First-principles data

compound & space group & case & method & remark & result \\
\hline
gas-phase ion-pair formation e⁻ + Hf(NEt2)2 → Hf(NEt2)⁺ + NEt2⁻ + e⁻ & - & - & B2GP-PLYP-D3(BJ)//ωB97X-D3(BJ) & not checked against measurements & thermodynamic energy threshold E_thr at 0 K 8.90 eV \\
H interstitial in 4:2:3 (In:Ga:Zn) amorphous In-Ga-Zn oxide & - & -1 charge, hydroxyl H on an O linked to In at 2.20, 2.23 Å and Zn at 2.31 Å, next O at 2.03 Å from H & r²SCAN & a learned potential made the glass; this method's wavenumbers just missed their lab check & ν_O-H (harmonic) 3463 cm⁻¹; interatomic distance of the O–H bond 0.981 Å; net charge on H by Bader partitioning 0.60 e \\
Al-doped rutile TiO2 with 2 Al replacing Ti and 1 O vacancy per 16 formula units & - & (110) film, biaxial strain η = +1%, minimum-energy configuration among those sampled, Cm space group, ideal rutile coordinates with a ≤ b, single domain, strain-clamped, at 0 K & LDA & the same calculation in r2SCAN+rVV10 missed its lab check; the rutile cell can't hold a distortion that may lower it; for one orientation of the dopants; the cell is polar, so this may be a frozen ferroelectric's response; undoped rutile TiO2 comes out much too soft & mean static dielectric constant ε0 124; through-thickness static relative permittivity 65.0; static relative permittivity along the a axis 85.5; static dielectric constant along b 85.5; static dielectric constant along c 202 \\
CsCl-type CaHg & - & - & RPBE + Boltzmann transport with electron-phonon scattering & the same calculation in r2SCAN missed its lab check & phonon contribution to the electrical resistivity at 295 K 12.1 μΩ-cm; electron mean free path at 295 K, ρλ/ρph 9.26 nm \\
surface reaction SiHF3_ads → SiF3_ads + H_ads on single-crystal Ir(111) & - & - & RPBE//rev-vdW-DF2 & the path may rise further; it probably has a faster way to split; only an estimate, as no saddle converged; the reactant is unbound in this method, so this means little; the top lies below the separated reactants or products & activation barrier relative to the adsorbed reactant -0.01 eV \\
CH3CH2CH3(ads) on IrAl(110) with Al/Ir termination & - & - & rev-vdW-DF2 & this method missed its lab check & surface binding energy of the adsorbate, Eb (negative if bound) -0.36 eV; energy of formation from CH4(g) and H2(g) 0.97 eV \\
amorphous form of Ga2O3 & - & O atom (of a hydroxyl; neighbours Ga at 1.88 Å (which has 4 O), Ga at 1.99 Å (5 O); H at 0.983 Å; 0.98 Å from the defect) at interstitial H (charge +1; as a hydroxyl; nearest metals Ga at 2.4 Å, Ga at 2.5 Å, Ga at 2.7 Å, Ga at 3.1 Å and Ga at 3.3 Å) & LAK ΔSCF on r2SCAN geometries & a learned potential made the glass; includes a lasting rearrangement of the glass; without the cell's charged background, about 0.2 eV higher per unit of positive charge & ΔBE(O 1s) relative to the O mean in the defect-free film 1.37 eV \\
corundum (Al2O3) & - & N_O–V_Al complex, global-minimum configuration found for each charge state & DD-r2SCAN & its two charges lie on unlike sites or axes; not checked against measurements & transition level (−1/−3) above Ev 4.00 eV; pressure coefficient of the (-1/-3) transition level relative to the valence band maximum 15 meV/GPa; d(EC − ET)/dp, -1/-3 level 35 meV/GPa \\
β-Si3N4(0001) with 6.0 NH2/nm² and 6.0 NH/nm² & - & band of the scissor of NH2 bonded to Si (6 modes per cell) at the reacting site before the step N-MoF5* + N2H4 → N-MoF4(NHNH2)* + HF (earlier: MoF6 binds at N-H and loses F as HF; one surface proton had also moved), in-plane cell area of 1.5 nm² & rev-vdW-DF2 & not checked against measurements & absolute IR intensity A per cell (E-field perpendicular to the surface) 140 km/mol \\
one Rh atom on free-standing pristine monolayer 1T-PtSe2 & - & where it lands & r2SCAN+rVV10 & - & electrons lost by Rh according to Bader charge analysis 0.18 e; Hirshfeld moment on Rh 0.78 μB; total magnetisation 1 μB; d_min(Rh–Se) 2.42 Å; d_min(Rh–Pt) 2.75 Å \\
α-cristobalite SiO2(101) surface with 4.9 single silanol groups per nm² & - & O atom (in a molecule with no bond to the surface; bonded to H and C; accepting an H bond from O, donating an H bond to O) of intact adsorbed 2,2,6,6-tetramethyl-3,5-heptanedione (enol), surface coverage 0.61 nm⁻² & PBEsol ΔSCF on r2SCAN+rVV10 geometries & its lab check passed, but had no case like this & O 1s BE (vs. E_vac of the adsorbate-free surface, one-point calibration to experiment) 539.05 eV; O 1s binding energy shift relative to the substrate peak 1.10 eV \\
an extra H atom in amorphous Ti42Si8N50 & - & in one cell, at the highest saddle of the easiest endless path, with nearby atoms N 1.51, Ti 1.88, Si 1.94 Å away, without zero-point energy & r²SCAN & not checked against measurements; the glass itself settled at a site, which makes this unsure; for H in metallic glasses such barriers are mostly above the measured ones; a learned potential made the glass & diffusion barrier 1.78 eV \\
Si-N bond scission by aqueous HF in Si(NHSiH3)F2-NHSiH3 (a model cluster for Si3N4) & - & 3 added explicit waters, c(etchant) = 1 mol/L, along the associative path & r2SCAN-D4/SMD//B3LYP-D4 & this method missed its lab check; the change with temperature is unreliable; ωB97M-V's Si-N barriers are far below those from measured etch rates & log10 of the Eyring rate constant per bond (s⁻¹) at 80 °C and 1 M etchant 6.4 \\
isolated neutral Ag–Ag atom pair & - & minimum-energy electronic state among those found & scalar-relativistic r2SCAN & - & E_HOMO at R = 0.35 Å -3.85 eV; E_HOMO at R = 0.4 Å -5.24 eV; E_HOMO at R = 0.45 Å -5.48 eV; E_HOMO at R = 0.5 Å -5.32 eV; E_HOMO at R = 0.6 Å -5.20 eV; E_HOMO at R = 0.7 Å -5.64 eV \\
reaction Mo((CH3)3CN)2(N(CH3)2)2(g) + Si2H6(g) → MoSi2(s) + 2 CH3C(CH2)CH3(g) + 2 CH3NCH2(g) + 5 H2(g) + N2(g) & - & - & rev-vdW-DF2 & this method missed its lab check, putting depositions too far uphill & electronic energy change of the reaction, ΔE 2.04 eV; free energy change of the reaction at 200 °C, 1 bar of each gas -3.90 eV; free energy change of the reaction at 300 °C, 1 bar of each gas -4.96 eV; free energy change of the reaction at 400 °C, 1 bar of each gas -6.02 eV \\
a-In-Ga-O (cation ratio In:Ga = 1:5) & - & In atom (neighbours O at 2.06, 2.09, 2.14, 2.19, 2.34 and 2.45 Å; nearest metal Ga at 3.17 Å; 5.13 Å from the defect) at an O vacancy (charge +1; the missing O was bonded to 3 Ga; nearest metals Ga at 1.7 Å, Ga at 1.9 Å, Ga at 2.2 Å, Ga at 3.4 Å and Ga at 3.5 Å) & HSE06 on r2SCAN geometries & not checked against measurements; a learned potential made the glass; this method's Ga and In couplings were 30 to 70% too small in two measured radicals; the isotropic part lacks core polarization; this form is never the stable one in HSE06 & isotropic hyperfine parameter a for In-115 69.9 MHz; ¹¹⁵In HFCC (smallest-magnitude principal component) 68.4 MHz; ¹¹⁵In hyperfine coupling tensor principal component (intermediate in magnitude) 68.5 MHz; strongest principal hyperfine coupling to the indium-115 nucleus 72.9 MHz \\
LuNiAl & P-62m & r2SCAN structure & LAK + Boltzmann transport with a constant mean free path & not checked against measurements & three-axis average of the transverse orbital MR at a field-mean free path product of 100 T nm 2.5 %; three-axis average of the transverse orbital MR at a field-mean free path product of 1000 T nm 56 %; orbital magnetoresistance with field parallel to current (average of three axes, B times mean free path = 100 T nm) 1.3 %; orbital magnetoresistance with field parallel to current (average of three axes, B times mean free path = 1000 T nm) 26 % \\
amorphous InGaZnO4 of low density (5.53 g/cm³) & - & O atom (bonded to 1 In and 3 Zn; 3.23 Å from the defect) at interstitial H (charge -1; as H on metal; nearest metals Zn at 1.7 Å, Zn at 1.7 Å, Ga at 3.3 Å, Zn at 3.5 Å and In at 3.7 Å) & r²SCAN & such values missed their lab check; a learned potential made the glass; usually not the lowest form at this charge & ¹⁷O C_Q 2.37 MHz; EFG tensor asymmetry 0.15 \\
CH3I(ads) on NiSi(111) with Ni/Si termination & - & - & rev-vdW-DF2 & this method missed its lab check on binding energies & free energy of adsorption with harmonic vibrational contributions at 200 °C and 10 Pa 0.48 eV; free energy of adsorption with harmonic vibrational contributions at 300 °C and 10 Pa 0.70 eV; free energy of adsorption with harmonic vibrational contributions at 400 °C and 10 Pa 0.91 eV \\
o-HfO2 & Pca21 & Mg_i center, in the lowest-energy configuration along its migration path & HSE & not checked against measurements & P_min (q = +2, EF at VBM), lowest principal value of the elastic dipole tensor Pij (P > 0 for expansion) 13.4 eV; middle eigenvalue of the elastic dipole tensor, charge state +2, EF at the valence band maximum (positive for lattice expansion) 17.5 eV; largest principal elastic dipole component, q = +2, Fermi level referenced to and set at the VBM (positive sign for lattice dilation) 34.5 eV \\
Si0.5Ge0.5 (100) (2x1, H termination, 1 H/dimer atom) & - & reaction Si-H* + SiMe3(NMe2) → Si-SiMe3* + HNMe2 (ligand exchange on a hydrogen-ended surface), A = 1.22 nm² per surface cell & ωB97M-V//r2SCAN+rVV10 & not checked against measurements; one random arrangement of the alloy & Ea from the adsorbed state 1.27 eV; transition state energy with respect to the isolated reactants 0.74 eV; ΔE‡_rev (adsorbed products) 0.99 eV; energetic span of the reaction path, desorption included (largest rise from any state to a later one) 1.27 eV \\
aqueous conversion of [Hf(HO2)(OH)3(H2O)2] (distorted pentagonal bipyramidal, singlet, ligand bound by 1 O and 1 OH, protonated at coordinated O) to [Hf(O2)(OH)2(H2O)3] (pentagonal bipyramidal, singlet, ligand bound by 2 O) & - & balanced by liquid water; ligand, in any protonation state: peroxide & ωB97M-V/SMD//B3LYP-D4 with no outer waters & not checked against measurements & standard ΔG at 25 °C -3.5 kJ mol⁻¹ \\
LiNbO3 & R3c & structure type LiNbO3, tensile axis ∥ [0001], other σij = 0 & r²SCAN & past the first instability in r2SCAN & frequency of the softest non-translational phonon mode in a small supercell under 12.5% tensile strain (negative values denote imaginary modes) 2.80 THz; frequency of the softest non-translational phonon mode in a small supercell under 15% tensile strain (negative values denote imaginary modes) 2.31 THz; frequency of the softest non-translational phonon mode in a small supercell under 17.5% tensile strain (negative values denote imaginary modes) 1.62 THz \\
Ta3N5 & Cmcm & Ti_Ta center, at the 4c position, 6 × N at ⟨d⟩ = 2.08 Å, Δμ = 0 for every species exchanged, relative to its elemental phase & r2SCAN with HSE06 band edges & not checked against measurements & ΔHf (EF = E_VBM + Eg/2) 0.33 eV; favoured charge state with the Fermi energy at the middle of the band gap -1 e \\